Calculated properties

formula & system & method & remark & result \\
\hline
N_O defect near the interface between amorphous Al$_2$O$_3$ and the amorphous InGaZn$_4$O$_7$ beneath it & interface 1, depth 0.0 Å into a-Al$_2$O$_3$, CN(Al) = 2, CN(Zn) = 2 & r2SCAN & one site in one model; a metastable level in HSE06; the glass itself may hold the carrier; the same calculation in HSE06 missed its lab check & ε(0/-1) − E$_{VBM}$, a-InGaZn$_4$O$_7$ 0.60 eV \\
C_Hf defect near the interface between amorphous HfO$_2$ and the amorphous InGaZn$_4$O$_7$ beneath it & layer: amorphous HfO$_2$, distance from interface 1: 1.2 Å, bonded atoms: 5 O & HISS & one site in one model; a metastable level in HSE06; includes a wider rearrangement of the stack; the same calculation in HSE06 missed its lab check & ε(+1/0) − E$_{VBM}$, a-InGaZn$_4$O$_7$ 1.46 eV \\